First-principles data

When Y3Sc2InP6 (space group #156) is calculated with PET-OMAD-S (machine-learned potential), the compression modulus is 89 GPa.